First-principles data

Within MN15, ordered Na0.5Li0.5NbS2 (P-3m1, No. 164) is found to have a calculated minimum direct band gap of 3.299 eV.
Within HSE06, FeCl2 (ferrous chloride) (R-3m, No. 166) is found to have a max. atomic spin moment ms of 3.661 Bohr magnetons. Experiment gives FeCl2 (R-3m) an ordered moment of 4.4 μB (hexagonal, for Fe, neutron diffraction).
Within PBEsol, BaLaCoRuO6 (I-4, No. 82) is found to have a cell volume per atom of 12 Å³ per atom.
MgHCl (P63/mmc, No. 194) (+1.5% biaxial strain parallel to (11-20)) was studied in B3LYP, where its calculated bandgap equals 4.6 eV.
ScAg5 (C2/m) (-1% biaxial strain in the (010) plane) was studied in HSEsol, where its electronic DOS in a window of about ±0.2 eV centered on the Fermi energy equals 0.356 states/eV per atom, its strain energy equals 0.372 meV atom⁻¹ and its half-trace of the in-plane stress tensor (compression negative) equals -0.618 GPa.
Within PBEsol, YPd2Mg3 (P6/mmm, No. 191) (at the lattice parameters of YNi2Mg3) is found to have an electronic DOS in a window of about ±0.2 eV centered on the Fermi energy of 0.559 states/eV per atom.
Cd4OS3 (Pmn21) (+3% uniaxial strain along [100], other dimensions held) was studied in HSE06, where its nearest-neighbor distance averaged over all atoms equals 2.362 Å, its shortest center-to-vertex distance in the O coordination polyhedron equals 2.240 Å and its longest O–neighbour distance in the first coordination sphere equals 2.251 Å.
Within r2SCAN, LuAlH4F2 (I4/mmm, No. 139) is found to have a cell volume per atom of 14 Å³ per atom.
Mn3P (I-4, No. 82) ([001] axis strained uniaxially by +1.6%) was studied in HSE06, where its electronic DOS in a window of about ±0.4 eV centered on the Fermi energy equals 0.344 states/eV per atom, its spin polarization near EF equals -7.24 % and its max. atomic spin moment ms equals 3.289 Bohr magnetons.
Cr3Pt (Pm-3m) was studied in SevenNet-l3i5 (machine-learned potential), where its Voigt–Reuss–Hill shear modulus equals 78.26 GPa, its Hill-averaged Young's modulus equals 213.4 GPa, its C11 equals 325.4 GPa, its C12 equals 228.8 GPa, its C44 equals 108.2 GPa and its Hill-averaged Poisson ratio equals 0.364.
TiNiCu2 (P4/nmm) was studied in MACE-MPA-0 (machine-learned potential), where its bulk modulus B0 equals 145 GPa.
KVS2O8 (C2/m, No. 12) was studied in PBEsol, where its cell volume per atom equals 14 Å³ per atom.
Within optB86b-vdW, Pd5Ag2Te (I4mm, No. 107) is found to have a calculated bandgap of 0.0 eV.
Within r2SCAN+SOC, Nb2TaSiGe5 (C2, No. 5) (-2.4% biaxial strain parallel to (001)) is found to have an electronic DOS in a window of about ±0.2 eV centered on the Fermi energy of 0.374 states/eV per atom.
InS (indium monosulfide) (I4/mmm, No. 139) (under 0.5 GPa) was studied in HSE06, where its calculated minimum direct band gap equals 1.824 eV. Measurements on InS (β, orthorhombic) at ambient pressure find a smallest direct gap of 2.58 eV.
Within r2SCAN, WPtGe (Pnma, No. 62) (remark: doubtful: the cell's symmetry or starting geometry may have kept it from a lower structure) is found to have a cell volume per atom of 15 Å³ per atom.
Within r2SCAN+D3(BJ), C8H6I4 (P-1, No. 2) (under 6 GPa) is found to have an a-axis lattice constant of 3.978 Å, a cell parameter along the b axis of 7.277 Å, a c-axis lattice parameter of 8.692 Å, a mass per unit volume of 4.257 g/cm³, a nearest-neighbor distance averaged over all atoms of 1.381 Å and a shortest center-to-vertex distance in the H coordination polyhedron of 1.080 Å.
Within PBEsol, NpNi2Ge2 (P4/mmm, No. 123) is found to have a cell volume per atom of 15 Å³ per atom.
Al4N3P (R3m, No. 160) was studied in MS0, where its heat of formation equals -1.1 eV/atom.
Within PBEsol, MgPb4S3Se2 (I4/mmm, No. 139) is found to have a lowest optical phonon frequency at Γ (imaginary shown as negative) of -126.5 cm⁻¹.
Within r2SCAN, B7N4P3 (I-4m2) (+1% uniaxial strain along [100]) is found to have a strain energy of 1.269 meV atom⁻¹ and a uniaxial normal stress (compression negative) of 5.297 GPa.
Within rev-vdW-DF2, Au2CuSn (R3m, No. 160) is found to have an electronic DOS in a window of about ±0.2 eV centered on the Fermi energy of 0.348 states/eV per atom and a mean magnitude of the group velocity on the Fermi surface of 9.519 10⁵ m/s.
Within PBEsol, BiNiO3 (bismuth nickelate) (Imma, No. 74) (remark: doubtful) is found to have a cell volume per atom of 11 Å³ per atom.
Within PBEsol+D3(BJ), Pb3Be3S2Se4 (Cm, No. 8) ([010] axis strained uniaxially by +0.75%) is found to have a me* of 0.59 m_e.